Task: estimate the r2SCAN-D4//ωB97X-D3(BJ) result for gaseous Ni(acac)I (acac: acetylacetonate) (remark: the singlet is spin-contaminated, so the true gap may be twice this).
Answer: singlet–triplet splitting E(S) − E(T) 33.9 kJ mol⁻¹

Task: estimate the ωB97M-V//ωB97X-D3(BJ) result for gaseous Pt(CH3O)3F3 (remark: the singlet is spin-contaminated, so the true gap may be twice this; strong spin-orbit coupling is left out).
Answer: singlet–triplet splitting E(S) − E(T) 6.8 kJ mol⁻¹

Q: What does PW6B95-D3(BJ)//ωB97X-D3(BJ) give for gaseous Rh(GeH2Cl)Cl2?
A: The singlet–triplet splitting E(S) − E(T) is 2.3 kJ mol⁻¹.

Task: estimate the PW6B95-D3(BJ)//ωB97X-D3(BJ) result for gaseous Mo(SiBrCl2)Br3 (remark: the singlet is spin-contaminated, so the true gap may be twice this).
Answer: singlet–triplet splitting E(S) − E(T) 31.7 kJ mol⁻¹

Task: estimate the PW6B95-D3(BJ)//ωB97X-D3(BJ) result for gaseous Re(SiH3)Cl4 (remark: the singlet is spin-contaminated, so the true gap may be twice this; strong spin-orbit coupling is left out).
Answer: singlet–triplet splitting E(S) − E(T) 28.6 kJ mol⁻¹